r²SCAN gives vanadium incorporated on the Mn sublattice (site 2 of 4) in cubic Mn₁₃Si₃ [Pm3̄m] (1 of 26 replaced) (remark: doubtful) a ΔE_sub of -0.55 eV.

optB88-vdW gives Ni incorporated on the Pd sublattice in orthorhombic Mg₅PdZn₂ [Fmmm] (1 of 4 replaced) (remark: doubtful: it includes the strain energy of another functional's geometry) a ΔE_sub of 1.54 eV.

r²SCAN gives Al incorporated on the Ga sublattice in rhombohedral Sc₂Cu₃Ga [R3̄m] (1 of 4 replaced) a ΔE_sub of -0.01 eV.

PET-MAD-S 1.6 (machine-learned potential) gives Hf incorporated on the Zr sublattice in CdI2-type ZrTe₂ (1 of 9 replaced) (remark: doubtful: it includes the strain energy of another functional's geometry) a ΔE_sub of 0.23 eV.

PET-OMat-S (machine-learned potential) gives S incorporated on the Br sublattice in monoclinic Pb₂As₃O₆Br [P2₁/m] (1 of 4 replaced) a ΔE_sub of 2.22 eV.

SOGGA gives Zn substituting for Ir in MoIr3 [P63/mmc] (1 in 18) (remark: doubtful: it includes the strain energy of another functional's geometry) a ΔE_sub of 0.85 eV.

SevenNet-0 (machine-learned potential) gives Ti substituting for Sc in YScRhNi [F-43m] (1 in 8) a ΔE_sub of 0.44 eV.

PBEsol gives Pd incorporated on the Si sublattice in K2NiF4-type Ca₂SiO₄ (1 of 5 replaced) a ΔE_sub of 8.26 eV.